Calculated properties

crystal; symmetry; system; theory; remark; result
methylated amorphous SiO2 (a model of SiOCH), with 2.8 Si-CH3 and 1.4 OH per nm²; -; tetrakis(dimethylamido)titanium adsorbed, 1.45 nm² cell, gas at 10 Pa; transition-state theory on HSE06-D3(BJ)//r2SCAN+rVV10; "not checked against measurements; one patch of a glass that a learned potential made; the slab may have a lower form"; lg θeq for molecular adsorption at 250 °C, with no reactions considered -6.4
SrHfO₃ with the defect pyrochlore structure; -; stress-free, space group Fd-3m; r2SCAN+rVV10; "not checked against measurements; the defect-pyrochlore cell's phonons weren't tested"; "shortest unit-cell edge 10.638 angstrom; intermediate lattice parameter 10.638 angstrom; length of the longest unit-cell vector 10.638 angstrom; V per formula unit 75.25 Å3; max. displacement from ideal site 0.21 angstrom"
Ti(OiPr)4 adsorbed on hydroxylated anatase TiO2(001), with 4.7 terminal OH per nm²; -; 0.39 intact molecules per nm²; r2SCAN+rVV10; the real surface's reconstruction is left out; "shortest interfacial Ti-O bond, adsorbate Ti to substrate O 2.10 angstrom; shortest interfacial O-Ti bond, adsorbate O to substrate Ti 2.06 angstrom; largest Ti-O bond length change upon adsorption 0.164 angstrom; largest C-O bond length change upon adsorption 0.043 angstrom; largest C-H bond length change upon adsorption -0.010 angstrom"
elementary step HCOOH* + * → CHOH* + O* on Cu(111); -; -; rev-vdW-DF2; not checked against measurements; ΔEr (each adsorbed species calculated separately) 1.61 eV
Si; Fd3̄m; Zr on Si's site at the intrinsic stacking fault on (111), net charge 0, measured from its energy on the bulk site; HSE06 on r2SCAN geometries (VASP); "not checked against measurements; a lower structure may be missing"; "site energy at 0.4 Å from the fault center (hexagonal stacking) -0.510 eV; site energy at 2.8 Å from the fault center (hexagonal stacking) 0.011 eV; E_site at d = 3.6 Å from the fault center (cubic layer) -0.518 eV"
gas-phase dissociative ionization e⁻ + Ni(EtCp)H → Ni(EtCp) + H⁺ + 2 e⁻; -; -; ωB97M-V//ωB97X-D3(BJ); not checked against measurements; thermodynamic energy threshold E_thr at 0 K 16.28 eV
Ru; P6₃/mmc; under uniaxial tension along [21̄1̄0], all other stress components relaxed; DFT-r2SCAN; -; "volume change at 13.8% tensile strain 5.8 %; volume change at 15% tensile strain 5.9 %"
Cl on O's site in amorphous In-Ga oxide (In:Ga = 1:5); -; at an O site originally bonded to Ga at 1.89 Å, Ga at 1.93 Å, Ga at 2.06 Å, Ga at 2.28 Å, Fermi level at the conduction band minimum, against ½Cl2 and ½O2; DFT-r2SCAN; "a learned potential made the glass; not checked against measurements; one site in one model; includes a lasting rearrangement of the glass; a lower form of another sort isn't counted"; E_f (q = +1) 1.79 eV
H₂Se on the bare molybdenum (110) surface; -; 0.89 intact molecules per nm²; r2SCAN+rVV10; at best metastable, as a reacted form is lower in r2SCAN+rVV10; "shortest interfacial Se-Mo bond, adsorbate Se to substrate Mo 2.59 angstrom; largest Se-H bond length change upon adsorption 0.032 angstrom"
Li2PtIn; F-43m; -; RPBE; not checked against measurements; "AFS (sum of spin-up and spin-down) 30.9 Å⁻²; ⟨vF⟩ 9.23 ×10⁵ m/s; DOS at EF 0.373 states/(eV atom)"
gas-phase reaction CH2NCCH → CHCNCH + H; -; -; r2SCAN+rVV10//PBE0-D3(BJ); -; ΔrH(298 K) 396.6 kJ/mol
Al₃Sc; Pm3̄m; free-standing 1.42 nm thick (111) film, 6-monolayer film, J ∥ [12̄1], 300 K; PBEsol on rescaled r2SCAN geometries; not checked against measurements; "ballistic electrical conductance per unit transverse length 6.84 G₀/nm; ballistic conductance per unit cross-sectional area 0.376 ×10¹⁵ S/m²; ballistic conductance per unit area relative to bulk 0.663; conductivity normalised by its bulk value at the same constant τ 0.385"